Computed values

MnGaAl2 (space group I4/mmm), (100) surface, 7.5 Å film by r2SCAN → mean distance to the closest neighbouring atom 2.709 Å, slab thickness between the outermost nuclei 5.961 Å, minimum atomic pair distance r_min 2.672 Å
Rh3Ni (space group I4/mmm), (100) facet, t_film = 7.4 Å by PBEsol → mean distance to the closest neighbouring atom 2.553 Å, slab thickness between the outermost nuclei 5.494 Å, minimum atomic pair distance r_min 2.530 Å
MnFe4Co (space group P3m1), Mn_Fe^0 (next to 3 Co, 6 Fe and 3 Mn), 54-atom simulation cell, with respect to the elemental phases by r2SCAN → defect formation energy -0.2 eV
Ca2AuCu (space group P4/mmm), Ag_Cu, 1 out of 8 by PBEsol → substitution energy -0.6 eV